{"compound": "amorphous InGaZnO4 of low density (5.53 g/cm³)", "system": "O atom (bonded to 2 In and 1 Ga; 3.26 Å from the defect) at an O vacancy (charge +2; the missing O was bonded to 2 In, 1 Ga and 1 Zn; nearest metals Ga at 2.0 Å, Zn at 2.0 Å, In at 2.2 Å, In at 2.7 Å and In at 2.8 Å)", "method": "DFT (r2SCAN)", "remark": "such values missed their lab check; a learned potential made the glass", "quadrupole coupling C_Q of ¹⁷O [MHz]": 4.83, "field-gradient asymmetry η": 0.39}
{"compound": "reaction C2H4* → CH2CH* + H* on Si-terminated ZrSi2(021) (axes c < a < b)", "method": "rev-vdW-DF2", "remark": "the barrier may be too low, as DFT didn't follow the whole path", "C-H distance in the transition state (breaking bond) [Å]": 1.73, "magnitude of the transition state's imaginary frequency (rigid slab) [cm-1]": 850, "net Bader charge on the adsorbate in the transition state [e]": -1.75, "zero-point correction to the forward barrier [eV]": -0.16}